Simulation summary

[LAK on r²SCAN geometries] a-InGaZnO₄ (low density, 5.53 g/cc), O atom (bonded to 1 In, 1 Ga and 1 Zn; 3.49 Å from the defect) at an O vacancy (charge 0; the missing O was bonded to 2 In and 1 Ga; nearest metals In at 1.9 Å, In at 2.0 Å, Ga at 2.9 Å, Zn at 3.9 Å and Zn at 4.0 Å) (remark: such values missed their lab check; a learned potential made the glass): ¹⁷O quadrupole coupling constant (C_Q) = 4.77 MHz